DFT results

formula & symmetry & theory & result \\
\hline
cubic perovskite potassium manganese chloride & - & r2SCAN+U shifted to the HSE06 gap & lowest photon energy with direct absorption coefficient α_dir ≥ 10 μm⁻¹ 5.72 eV; optical absorption coefficient for vertical transitions at a wavelength of 589 nm 0.00 per μm; limiting efficiency of a 0.5-micrometre-thick solar cell based on the direct absorption spectrum 0.0 % \\
SrFeCmHfO6 & F-43m & r2SCAN+U shifted to the HSE06 gap & lowest photon energy with direct absorption coefficient α_dir ≥ 10 μm⁻¹ 5.00 eV; optical absorption coefficient for vertical transitions at a wavelength of 589 nm 0.00 per μm; limiting efficiency of a 0.5-micrometre-thick solar cell based on the direct absorption spectrum 0.3 % \\
zinc blende magnesium telluride & - & r2SCAN+rVV10 shifted to the HSE06 gap & lowest photon energy with direct absorption coefficient α_dir ≥ 10 μm⁻¹ 4.36 eV; optical absorption coefficient for vertical transitions at a wavelength of 589 nm 0.00 per μm; limiting efficiency of a 0.5-micrometre-thick solar cell based on the direct absorption spectrum 1.9 % \\
Tl5GaCl8 & F-43m & r2SCAN+rVV10 shifted to the HSE06 gap & lowest photon energy with direct absorption coefficient α_dir ≥ 10 μm⁻¹ 4.63 eV; optical absorption coefficient for vertical transitions at a wavelength of 589 nm 0.00 per μm; limiting efficiency of a 0.5-micrometre-thick solar cell based on the direct absorption spectrum 0.0 % \\
Lu2MgS4 thiospinel & - & r2SCAN shifted to the HSE06 gap & lowest photon energy with direct absorption coefficient α_dir ≥ 10 μm⁻¹ 4.10 eV; optical absorption coefficient for vertical transitions at a wavelength of 589 nm 0.00 per μm; limiting efficiency of a 0.5-micrometre-thick solar cell based on the direct absorption spectrum 0.9 % \\
indium fluoride (InF3) & Im-3 & r2SCAN shifted to the HSE06 gap & lowest photon energy with direct absorption coefficient α_dir ≥ 10 μm⁻¹ 7.25 eV; optical absorption coefficient for vertical transitions at a wavelength of 589 nm 0.00 per μm; limiting efficiency of a 0.5-micrometre-thick solar cell based on the direct absorption spectrum 0.0 % \\
K3SbS3 & P213 & r2SCAN+rVV10 shifted to the HSE06 gap & lowest photon energy with direct absorption coefficient α_dir ≥ 10 μm⁻¹ 3.66 eV; optical absorption coefficient for vertical transitions at a wavelength of 589 nm 0.00 per μm; limiting efficiency of a 0.5-micrometre-thick solar cell based on the direct absorption spectrum 0.7 % \\
F3Mg3N & Pm-3m & r2SCAN shifted to the HSE06 gap & lowest photon energy with direct absorption coefficient α_dir ≥ 10 μm⁻¹ 6.36 eV; optical absorption coefficient for vertical transitions at a wavelength of 589 nm 0.00 per μm; limiting efficiency of a 0.5-micrometre-thick solar cell based on the direct absorption spectrum 0.0 % \\
Mg2NNa2O9P3 & P2_13 & r2SCAN shifted to the HSE06 gap & lowest photon energy with direct absorption coefficient α_dir ≥ 10 μm⁻¹ 8.72 eV; optical absorption coefficient for vertical transitions at a wavelength of 589 nm 0.00 per μm; limiting efficiency of a 0.5-micrometre-thick solar cell based on the direct absorption spectrum 0.0 % \\
KRaGdWO6 & F-43m & r2SCAN shifted to the HSE06 gap & lowest photon energy with direct absorption coefficient α_dir ≥ 10 μm⁻¹ 4.55 eV; optical absorption coefficient for vertical transitions at a wavelength of 589 nm 0.00 per μm; limiting efficiency of a 0.5-micrometre-thick solar cell based on the direct absorption spectrum 0.0 % \\
IrLi6NaO6 & C2/m & r2SCAN shifted to the HSE06 gap & lowest photon energy with direct absorption coefficient α_dir ≥ 10 μm⁻¹ 1.77 eV; limiting efficiency of a 0.5-micrometre-thick solar cell based on the direct absorption spectrum 23.9 % \\
I8Na6Pb & Fm-3m & r2SCAN shifted to the HSE06 gap + SOC & lowest photon energy with direct absorption coefficient α_dir ≥ 10 μm⁻¹ 3.52 eV; optical absorption coefficient for vertical transitions at a wavelength of 589 nm 0.00 per μm; limiting efficiency of a 0.5-micrometre-thick solar cell based on the direct absorption spectrum 1.1 % \\
NiO24P6Ti3V2 & R3 & r2SCAN+U shifted to the HSE06 gap & lowest photon energy with direct absorption coefficient α_dir ≥ 10 μm⁻¹ 1.97 eV; limiting efficiency of a 0.5-micrometre-thick solar cell based on the direct absorption spectrum 20.1 % \\
Ag2CaF9Rb3 & P-3m1 & r2SCAN shifted to the HSE06 gap & lowest photon energy with direct absorption coefficient α_dir ≥ 10 μm⁻¹ 1.00 eV; limiting efficiency of a 0.5-micrometre-thick solar cell based on the direct absorption spectrum 23.6 % \\
Cl6Cs2LiSc & Fm-3m & r2SCAN+rVV10 shifted to the HSE06 gap & lowest photon energy with direct absorption coefficient α_dir ≥ 10 μm⁻¹ 5.65 eV; optical absorption coefficient for vertical transitions at a wavelength of 589 nm 0.00 per μm; limiting efficiency of a 0.5-micrometre-thick solar cell based on the direct absorption spectrum 0.0 % \\
B1 rubidium iodide & - & r2SCAN+rVV10 shifted to the HSE06 gap & lowest photon energy with direct absorption coefficient α_dir ≥ 10 μm⁻¹ 5.79 eV; optical absorption coefficient for vertical transitions at a wavelength of 589 nm 0.00 per μm; limiting efficiency of a 0.5-micrometre-thick solar cell based on the direct absorption spectrum 0.0 % \\